Simulation summary

According to DFT-r2SCAN, Ta substituting for Pd in L12 PdCu3 (Pm-3m) (1 in 8) has a unit-cell edge length a of 3.683 Å, an average distance from the impurity site to the 12 nearest atoms of 2.612 Å and a ΔV/V (per-atom volumes) of 0.895 %.

According to DFT-r2SCAN, Ge2C (I-4m2) has a unit-cell edge length a of 3.481 Å and a c lattice constant of 14.94 Å.

At the DFT-r2SCAN level, tetragonal AgZn2Zr (No. 123) shows a unit-cell edge length a of 3.109 Å and a c lattice constant of 6.988 Å.

According to DFT-r2SCAN, hexagonal AgIn2Ni3 (No. 187) has a unit-cell edge length a of 5.141 Å and a c lattice constant of 4.347 Å.